First-principles data

Within optB88-vdW//rev-vdW-DF2, MoO(NH<sub>2</sub>)(OH)_ads + H_ads → MoO(NH<sub>2</sub>)_ads + H<sub>2</sub>O_ads on Mo<sub>2</sub>N(001) (β phase, Mo/N-terminated) (remark: the same calculation in rev-vdW-DF2 missed its lab check; the saddle is only one stage's, and another may be higher; a much lower path may exist; DFT didn't follow the whole path) is found to have an E<sub>act</sub> vs. separately adsorbed reactants of 1.66 eV.

Within HISS, F_O in amorphous In-Ga-Zn-O (In:Ga:Zn = 2:1:1) (remark: a learned potential made the glass; not checked against measurements) is found to have an O vacancy filling energy standard deviation across sites (½F<sub>2</sub> as the source, initial charge 0, final charge +1, Fermi energy at the CBM) of 0.34 eV and an O vacancy filling energy standard deviation across sites (½F<sub>2</sub> as the source, initial charge +2, final charge +1, Fermi energy at the CBM) of 0.47 eV.

The reaction SnCl3* + F* → Sn vacancy + SnFCl3(g) at a top Sn atom (originally bonded to 6 F) on SnF<sub>4</sub>(001) slab (1.65 nm² cell) was studied in ωB97M-V//r2SCAN+rVV10 (remark: not checked against measurements; a state may be metastable), where its etch product desorption energy equals 2.57 eV.

Within one-shot HSE06 on r2SCAN+rVV10 orbitals and geometries, an isolated MgO(100) slab of 8 cation planes built from the B1 (Fm-3m) phase (2×2 cell, with 1 × (O replaced by 2 Cl) on each face per 35 Å² cell) (remark: not checked against measurements; the k-mesh can miss a band edge) is found to have an electron affinity (EA) based on the bulk conduction band edge, averaged over the top and bottom surfaces of 2.79 eV.

Ru at the coincidence interface of Cu(111) with Al-terminated α-Al2O3(0001) (one solute atom per 0.72 nm², matched at 13:4 surface cells, rotated by 13.9°, Al2O3 strained by -4.2% and -4.2%) was studied in RPBE (remark: not checked against measurements; an idealized interface, with no sites tried inside the Al2O3; the cell's two interfaces act on each other across the thin layer), where its segregation energy at the most stable site, relative to a substitutional site in bulk Cu (negative = favorable segregation) equals -0.15 eV.

loss of the cyclo-CCHCHCHCHCH ligand from Mo(cyclo-CCHCHCHCHCH)(C<sub>6</sub>H<sub>6</sub>)* to the Mo(111) surface, leaving Mo(C<sub>6</sub>H<sub>6</sub>)* was studied in rev-vdW-DF2, where its Mo-C bond length in the transition state (breaking bond) equals 3.35 angstrom, its imaginary frequency of the transition state (magnitude, rigid slab) equals 68 cm-1, its total net Bader charge of the adsorbed species in the TS geometry equals -2.32 e and its ΔE<sub>ZPE</sub>‡ for the forward reaction equals -0.08 eV.

the gas-phase dissociative electron attachment e⁻ + Bi(vinyl)2 → Bi(vinyl)⁻ + C2H3 was studied in ωB97M-V//ωB97X-D3(BJ) (remark: not checked against measurements), where its thermochemical reaction threshold ΔE(0 K) equals 1.03 eV.

SiH2Cl adsorbed on Si-terminated tetragonal MoSi2(112) precovered with 4.0 N(CH3)2 per nm² (1.24 nm² cell) was studied in r2SCAN+rVV10//rev-vdW-DF2 (remark: the same calculation in rev-vdW-DF2 missed its lab check on clean surfaces; an adsorbed state may be short-lived), where its coverage-induced change in adsorption energy from the clean surface (positive if weaker) equals 0.46 eV.